First-principles data

LaY2AlC (P4/mmm) by r2SCAN meta-GGA => elastic stiffness C11 157 GPa, elastic stiffness C12 42.6 GPa, elastic stiffness C13 27.0 GPa, elastic stiffness C33 134 GPa, elastic stiffness C44 46.7 GPa, elastic stiffness C66 62.2 GPa
Ru3Zr5 (P4/mmm) by r2SCAN meta-GGA => E_f -0.52 eV per atom
Ac2TlK3O6 (C2/m) by r2SCAN meta-GGA => theoretical min. direct gap (incl. SOC) 1.78 eV
ZrS2 (C2/m) by r2SCAN meta-GGA => E_f -1.74 eV per atom; vs experimental value: ZrS2 (α, P-3m1): formation enthalpy = -577.39 kJ/mol, or -1.9948 eV/atom (298 K)
Ga2Ru2YB (P4/mmm) by r2SCAN meta-GGA => elastic shear modulus 98.7 GPa, E 246 GPa, Poisson's ratio ν 0.25, theoretical density 7.84 g/cm3, bulk modulus 161 GPa, universal anisotropy index (5G_V/G_R + K_V/K_R − 6) 0.60
In8Ca19N7 (Fm-3m) by r2SCAN meta-GGA => elastic stiffness C11 96.2 GPa, elastic stiffness C12 28.8 GPa, elastic stiffness C44 38.7 GPa
RuY3La (Cm) by r2SCAN meta-GGA => E_f -0.17 eV per atom
Ba4ZnIn3 (P4/mmm) by r2SCAN meta-GGA => n(Ba 5p) per atom summed over filled states 6.0, band center ε_5p − E_F of occupied Ba states -14.07 eV, n(Zn 3d) per atom summed over filled states 10, band center ε_3d − E_F of occupied Zn states -7.24 eV, n(In 5s) per atom summed over filled states 1.7, band center ε_5s − E_F of occupied In states -4.99 eV
Sr3Al2Bi4 (C2/c) by HSE06 hybrid DFT => theoretical bandgap 0.63 eV
Pu2US6 (Immm) by r2SCAN meta-GGA => average volume per atom 22.7 Å3/atom
Ti3Tb2Si4 (P41212) by r2SCAN meta-GGA (remark: 4f moments left out) => volume dependence of the magnetic moment, ∂ln m/∂ln V 4.56, bulk modulus 117 GPa
Rh2Mg2P (P4/mbm) by r2SCAN meta-GGA => n(Rh 4d) per atom summed over filled states 8.6, band center ε_4d − E_F of occupied Rh states -3.21 eV, n(P 3p) per atom summed over filled states 3.7, band center ε_3p − E_F of occupied P states -5.28 eV
SnCu2RbCl8 (P-1) by r2SCAN+rVV10 => energy above the ground-state hull 35 meV atom⁻¹, atomisation energy per atom 3.13 eV per atom, theoretical density 3.24 g/cm3, E_form (SOC) -1.211 eV per atom
BeCsAsO4 (Pna21) by r2SCAN meta-GGA => energy above the ground-state hull 0.0 meV atom⁻¹, atomisation energy per atom 4.77 eV per atom, theoretical density 4.34 g/cm3
V2U5K6O23 (P21/c) by r2SCAN meta-GGA => distance between the nearest vanadium and oxygen atoms 1.66 Å, distance between the nearest uranium and oxygen atoms 1.83 Å, distance between the nearest potassium and oxygen atoms 2.56 Å
In2PtSc3 (Cmmm) by r2SCAN meta-GGA => imaginary dielectric function ε_2 (interband only) at 0.5 eV 41, imaginary dielectric function ε_2 (interband only) at 0.75 eV 33, imaginary dielectric function ε_2 (interband only) at 1 eV 30, imaginary dielectric function ε_2 (interband only) at 1.25 eV 26, imaginary dielectric function ε_2 (interband only) at 1.5 eV 23, imaginary dielectric function ε_2 (interband only) at 2 eV 18